Calculated properties

crystal & system & method & remark & log10(r/s⁻¹) for barrier crossing per vacant site from the gas at 1 Torr and 250 °C & log10(r/s⁻¹) for barrier crossing per vacant site from the gas at 1 Torr and 600 °C & log10 of the rate constant in s⁻¹ for reaction from the adsorbed state at 25 °C & log10 of the rate constant in s⁻¹ for reaction from the adsorbed state at 250 °C & log10 of the rate constant in s⁻¹ for reaction from the adsorbed state at 600 °C \\
\hline
α-cristobalite SiO$_2$ cut along the (101) plane and hydroxylated to 4.9 Q³ Si–OH groups per nm² & etch step (*O)3Si(SH) + H2O(g) → (*O)3Si(OH) + H2S(g) (H2O replacing SH), lateral cell size: 1.63 nm² & transition-state theory on r2SCAN+rVV10 & this method missed its lab check on barriers; a higher saddle may lie on the way & -3.6 & -1.3 & -8.5 & 0.5 & 5.2 \\